Crystal, Space group, System, Theory, Remark, Result, expt.
Y2SnSe, R-3m, temperature: 300, Boltzmann equation in the hybrid HSE06, "without scattering by electrons; metallic, and in good metals electrons carry most of the heat; the lattice part leaves out scattering by electrons, so may be too high", "κl,avg (HSE06, T = 300 K) 6.1 W m⁻¹ K⁻¹; κL along the lowest-κ direction at 300 K (HSE06, BTE) 5.78 W m⁻¹ K⁻¹; lattice thermal conductivity anisotropy ratio κ_max/κ_min at 300 K (BTE, HSE06) 1.16", -
theta-Al2O3, -, temperature: 300, Boltzmann equation in the hybrid HSE06, -, "κl,avg (HSE06, T = 300 K) 36.89 W m⁻¹ K⁻¹; κL along the lowest-κ direction at 300 K (HSE06, BTE) 27.42 W m⁻¹ K⁻¹; lattice thermal conductivity anisotropy ratio κ_max/κ_min at 300 K (BTE, HSE06) 1.78; mean relative phonon linewidth at 300 K (BTE, HSE06) 0.73 %; coherence (tunnelling) conductivity normalised to total κL at 300 K (HSE06 + BTE) 1.22 %", "Al2O3 (phase not stated): thermal conductivity = 40 W/(m K) (273.2 K, typical value)"
Ca2BeN2, C2/m, temperature: 300, Boltzmann equation in the hybrid HSE06, -, "κl,avg (HSE06, T = 300 K) 7.45 W m⁻¹ K⁻¹; κL along the lowest-κ direction at 300 K (HSE06, BTE) 5.57 W m⁻¹ K⁻¹; lattice thermal conductivity anisotropy ratio κ_max/κ_min at 300 K (BTE, HSE06) 1.51; mean relative phonon linewidth at 300 K (BTE, HSE06) 1.75 %; coherence (tunnelling) conductivity normalised to total κL at 300 K (HSE06 + BTE) 4.11 %", -
GaAl2N3, Cmc21, temperature: 300, Boltzmann equation in the hybrid HSE06, -, "κl,avg (HSE06, T = 300 K) 109.73 W m⁻¹ K⁻¹; κL along the lowest-κ direction at 300 K (HSE06, BTE) 104.20 W m⁻¹ K⁻¹; lattice thermal conductivity anisotropy ratio κ_max/κ_min at 300 K (BTE, HSE06) 1.10; mean relative phonon linewidth at 300 K (BTE, HSE06) 0.28 %; coherence (tunnelling) conductivity normalised to total κL at 300 K (HSE06 + BTE) 0.18 %", -
Li3Ni5O10, P-1, temperature: 300, Boltzmann equation in the hybrid HSE06, "without scattering by spins, k-mesh untested", "κl,avg (HSE06, T = 300 K) 7.65 W m⁻¹ K⁻¹; κL along the lowest-κ direction at 300 K (HSE06, BTE) 1.79 W m⁻¹ K⁻¹; lattice thermal conductivity anisotropy ratio κ_max/κ_min at 300 K (BTE, HSE06) 6.80", -
CdGaSbS, Pmn2_1, temperature: 300, Boltzmann equation in the hybrid HSE06, -, "κl,avg (HSE06, T = 300 K) 8.7 W m⁻¹ K⁻¹; κL along the lowest-κ direction at 300 K (HSE06, BTE) 7.24 W m⁻¹ K⁻¹; lattice thermal conductivity anisotropy ratio κ_max/κ_min at 300 K (BTE, HSE06) 1.36; mean relative phonon linewidth at 300 K (BTE, HSE06) 1.19 %; coherence (tunnelling) conductivity normalised to total κL at 300 K (HSE06 + BTE) 0.55 %", -
InGaTeO6, P321, temperature: 300, Boltzmann equation in the hybrid HSE06, -, "κl,avg (HSE06, T = 300 K) 8.7 W m⁻¹ K⁻¹; κL along the lowest-κ direction at 300 K (HSE06, BTE) 8.58 W m⁻¹ K⁻¹; lattice thermal conductivity anisotropy ratio κ_max/κ_min at 300 K (BTE, HSE06) 1.04; mean relative phonon linewidth at 300 K (BTE, HSE06) 1.37 %; coherence (tunnelling) conductivity normalised to total κL at 300 K (HSE06 + BTE) 5.34 %", -
ilmenite-type MnGeO3, -, temperature: 300, Boltzmann equation in the hybrid HSE06, without scattering by spins, "κl,avg (HSE06, T = 300 K) 10.1 W m⁻¹ K⁻¹; κL along the lowest-κ direction at 300 K (HSE06, BTE) 7.71 W m⁻¹ K⁻¹; lattice thermal conductivity anisotropy ratio κ_max/κ_min at 300 K (BTE, HSE06) 1.47", -
Al6C3N2, R-3m, temperature: 300, Boltzmann equation in the hybrid HSE06, -, "κl,avg (HSE06, T = 300 K) 25.22 W m⁻¹ K⁻¹; κL along the lowest-κ direction at 300 K (HSE06, BTE) 23.02 W m⁻¹ K⁻¹; lattice thermal conductivity anisotropy ratio κ_max/κ_min at 300 K (BTE, HSE06) 1.14; mean relative phonon linewidth at 300 K (BTE, HSE06) 1.24 %; coherence (tunnelling) conductivity normalised to total κL at 300 K (HSE06 + BTE) 2.43 %", -
MgBe2Se3, Cmc21, temperature: 300, Boltzmann equation in the hybrid HSE06, -, "κl,avg (HSE06, T = 300 K) 20.2 W m⁻¹ K⁻¹; κL along the lowest-κ direction at 300 K (HSE06, BTE) 18.73 W m⁻¹ K⁻¹; lattice thermal conductivity anisotropy ratio κ_max/κ_min at 300 K (BTE, HSE06) 1.12; mean relative phonon linewidth at 300 K (BTE, HSE06) 0.60 %; coherence (tunnelling) conductivity normalised to total κL at 300 K (HSE06 + BTE) 1.00 %", -
ZnAlON, Pca2_1, temperature: 300, Boltzmann equation in the hybrid HSE06, -, "κl,avg (HSE06, T = 300 K) 28.67 W m⁻¹ K⁻¹; κL along the lowest-κ direction at 300 K (HSE06, BTE) 24.72 W m⁻¹ K⁻¹; lattice thermal conductivity anisotropy ratio κ_max/κ_min at 300 K (BTE, HSE06) 1.31; mean relative phonon linewidth at 300 K (BTE, HSE06) 0.82 %; coherence (tunnelling) conductivity normalised to total κL at 300 K (HSE06 + BTE) 0.78 %", -
AgMg2AlS4, Pmn2_1, temperature: 300, Boltzmann equation in the hybrid HSE06, -, "κl,avg (HSE06, T = 300 K) 3.02 W m⁻¹ K⁻¹; κL along the lowest-κ direction at 300 K (HSE06, BTE) 2.62 W m⁻¹ K⁻¹; lattice thermal conductivity anisotropy ratio κ_max/κ_min at 300 K (BTE, HSE06) 1.27; mean relative phonon linewidth at 300 K (BTE, HSE06) 2.36 %; coherence (tunnelling) conductivity normalised to total κL at 300 K (HSE06 + BTE) 6.72 %", -